First-principles data

r2SCAN+rVV10 run on zinc blende AlN with Mg on 6.25% of the cation sites and Mo on 2.08% of the cation sites, stress-free, one quasi-random Al44Mg3MoN48 cell finished: Q_Bader(Al), mean = 2.49 e, Q_Bader(Mg), mean = 1.69 e, Q_Bader(Mo), mean = 2.26 e, Q_Bader(N), mean = -2.44 e
r2SCAN+rVV10 run on layered hexagonal (held flat) AlN with Zn on 16.7% of the cation sites and Si on 16.7% of the cation sites, clamped to the wurtzite phase's (0001) plane at +3% biaxial strain, one quasi-random Al32Zn8Si8N48 cell finished: Q_Bader(Al), mean = 2.52 e, Q_Bader(Zn), mean = 1.15 e, Q_Bader(Si), mean = 3.16 e, Q_Bader(N), mean = -2.40 e